Computed values

Formula, Symmetry, System, Functional, d_NN(K–Te) at q = +1 [Å], d_NN(K–Te) at q = 0 [Å]
2H-MoTe2, P63/mmc, interstitial K, DD-RSH-CAM, 2.97, 2.96